Computed values

HSE06 ΔSCF on r²SCAN geometries predicts that an O atom (neighbours Ga at 1.86 Å (which has 4 O), In at 2.15 Å (6 O), In at 2.20 Å (6 O), In at 2.32 Å (7 O)) in amorphous oxide with a metal composition of In:Ga:Zn = 10:1:1 (defect-free, quenched sample 1) (remark: not checked against measurements; a learned potential made the glass) has a core-level O 1s binding-energy shift (relative to its element's mean in the defect-free film) of -0.13 eV.
r²SCAN+rVV10 predicts that wurtzite GaN with Lu on 8.33% of the cation sites ((0001) film at +1% biaxial strain, one quasi-random Ga44Lu4N48 cell, uniform polarization reversal through the layered hexagonal structure) (remark: not checked against measurements) has a switching barrier of 465.2 meV per formula unit, an energy of the reversed state relative to the start, with the dopants left in place of 0.1 meV per formula unit and a spontaneous polarization (half the charge switched along c) of 124.6 μC/cm².
r²SCAN predicts that C on O's site next to a vacancy of O in HfO2 in Pca21 (in its lowest form at each charge) (remark: not checked against measurements) has a relaxation volume (charge -2, Fermi level at the valence band top) of 5.9 Å³, a relaxation volume (charge -2, Fermi level at the conduction band bottom) of 2.3 Å³, a slope of the formation energy with tensile biaxial strain in the (001) plane (charge -2, Fermi level at the valence band top) of -137 meV/% and a slope of the formation energy with tensile strain under uniaxial stress along [100] (charge -2, Fermi level at the valence band top) of 3 meV/%.
HSE gives an oxygen interstitial defect in AlN (aluminum nitride) (in its lowest form at each charge) (remark: not checked against measurements) a transition level above the valence band top at a hydrostatic volume change of -1.5% (0/-2) of 3.336 eV, a transition level above the valence band top at a hydrostatic volume change of +1.5% (0/-2) of 3.311 eV, a transition level above the valence band top at -2% biaxial strain in the (001) plane (0/-2) of 3.609 eV, a transition level above the valence band top at +2% biaxial strain in the (001) plane (0/-2) of 3.074 eV, a transition level above the valence band top at -1% strain under uniaxial stress along [100] in the most favourable orientation (0/-2) of 3.394 eV and a transition level above the valence band top at +1% strain under uniaxial stress along [100] in the most favourable orientation (0/-2) of 3.280 eV.
r²SCAN+rVV10 gives a surface Si atom (bonded to 3 O, and to N of the adsorbate; 1.4 Å below the adsorbate-free surface's top heavy atom) beside the adsorbed product of the step OH* + aniline → NHPh* + H2O on α-cristobalite SiO2(101) surface with 4.9 single silanol groups per nm² (coverage 0.61 per nm²) (remark: the product may have lower forms) a bond length Si-O of 1.62 Å and a bond length Si-N (to the adsorbate) of 1.71 Å.
HSE06 on r²SCAN geometries gives an O atom (bonded to 3 In and 1 Ga; to 2 In and 1 Ga without the defect; 3.71 Å from the defect) at an O vacancy (charge +2; the missing O was bonded to 1 In, 1 Ga and 2 Zn; nearest metals Zn at 1.9 Å, In at 2.4 Å, Zn at 2.8 Å, Ga at 2.8 Å and Ga at 3.6 Å) in amorphous oxide with a metal composition of In:Ga:Zn = 2:1:1 (remark: such values missed their lab check; a learned potential made the glass; includes a lasting rearrangement of the glass) a quadrupole coupling C_Q of ¹⁷O of -4.27 MHz.
PBEsol on r²SCAN geometries predicts that Nb on Al's site (2.1 Å into the amorphous Al2O3 from the electrode's outer plane; nearest its centre are Nb at 0.0 Å, O at 2.0 Å and O at 2.0 Å) in a stack of Mo(110)/a-Al2O3/Mo(110) stack with 6.2 extra O atoms per nm² (remark: atoms' shifts narrowly missed their lab check; one small model of the interface; the stack has a lower, rebuilt form) has an initial-state Mo 3d binding-energy shift caused by the defect (one atom 2.9 Å from the defect's centre) of -0.25 eV, an initial-state Mo 3d binding-energy shift caused by the defect (one atom 3.0 Å from the defect's centre) of 0.03 eV, an initial-state Al 2p binding-energy shift caused by the defect (mean over 2 atoms 3.1 Å from the defect's centre) of -0.11 eV, an initial-state Mo 3d binding-energy shift caused by the defect (one atom 3.1 Å from the defect's centre) of -0.11 eV, an initial-state Al 2p binding-energy shift caused by the defect (one atom 3.4 Å from the defect's centre) of -0.09 eV and an initial-state O 1s binding-energy shift caused by the defect (one atom 3.4 Å from the defect's centre) of -0.05 eV.
scalar-relativistic r²SCAN predicts that an isolated pair of neutral W and Pb atoms (lowest electronic state found, spin-unrestricted) has an expectation value of S² (0.45 Å apart) of 2.01, an expectation value of S² (0.5 Å apart) of 0.00, an expectation value of S² (0.6 Å apart) of 0.00, an expectation value of S² (0.7 Å apart) of 0.00, an expectation value of S² (0.8 Å apart) of 0.00 and an expectation value of S² (0.9 Å apart) of 0.00.
HSE predicts that aluminum-site rhenium in α-aluminum oxide (remark: spin-orbit coupling matters here, and is left out; less sure for a partly filled d or f shell; the carriers may be the host's own; a charge may not be stable; the host's gap may be too narrow) has a transition level above valence band (+4/+3) of 0.52 eV and a transition level below conduction band (+4/+3) of 7.59 eV.
r²SCAN predicts that the antipolar Pbca phase of ZrO2 with 12.5% of the cations replaced by Al, another 6.25% by Si and 3.12% of the O atoms removed for charge compensation (stress-free, one quasi-random Zr26Al4Si2O62 cell) (remark: not checked against measurements) has a calculated band gap (counting any defect levels) of 3.85 eV.
CCSD(T)//ωB97X-D3(BJ) predicts that the gas-phase dissociative ionization e⁻ + SbMe2(SMe) → SbMe(SMe)⁺ + CH3 + 2 e⁻ (remark: not checked against measurements) has a thermochemical threshold energy at 0 K of 9.40 eV.
r²SCAN+rVV10 predicts that the etch step (*Si)(*SiH)2Si(OH) + HF(g) → (*Si)(*SiH)SiF(OH) + *SiH2 (HF breaking the Si-Si chain bond) on (110)-oriented silicon in which every top surface atom carries one H atom (1.25 nm² cell) has a length of the new Si-F bond in the product of 1.63 Å and a length of the new Si-H bond in the product of 1.50 Å.